First-principles data

Formula  Symmetry  Case  experiment  Theory  Remark  Result
Al  -  thin (110)-oriented layer, about 10 Å thick, with cobalt in place of the outermost aluminum  -  PBEsol  -  electronic density of states near the Fermi level (within about 0.2 eV) 0.630 states/eV per atom
CaGeSi  R3m  (11-20) surface, 11.8 Å film  -  r2SCAN  -  work function Φ 3.10 eV
zinc-blende HgSe  F-43m  (110) surface, 6.6 Å film  HgSe (F-43m): ionisation energy = 5.8 eV (photoelectric threshold)  HSE06+D3(BJ)  -  VBM depth below vacuum 5.87 eV
Ni2CoFe (110) surface  Pmmm  t_film = 6.0 Å  -  PW91  doubtful: it includes the strain energy of another functional's geometry  surface energy σ 2.29 J m⁻²
BiSb3Se2Te4  -  Pb replacing Sb (site 1 of 3) in a sheet, 1 out of 6  -  r2SCAN+rVV10  doubtful: the moment doesn't fit the electron count, so bands are partly filled on this k-mesh  theoretical widest band gap in the vicinity of the Fermi level 0.765 eV; theoretical HOMO-LUMO energy gap ΔEHL 0.000 eV
ordered InTe0.25Se0.375S0.375  P3m1  Pb replacing In (site 6 of 8), Pb doping level: 12.5%  -  PBE+D3(BJ)  -  length of lattice vector a 4.075 Å; lattice parameter c 33.35 Å; average nearest-neighbor distance at the 4-coordinate dopant site 2.927 Å; relative variation of the volume per atom 2.308 %
PtCuAl4  I422  (100) surface, 9.1 Å film  -  LDA  -  mean distance to the closest neighbouring atom 2.473 Å; film thickness measured between the outermost atomic centers 7.519 Å; minimum distance between any two atoms 2.446 Å
Sn2CuAu  P312  -  -  r2SCAN  -  electronic density of states near the Fermi level (within about 0.4 eV) 0.334 states/eV per atom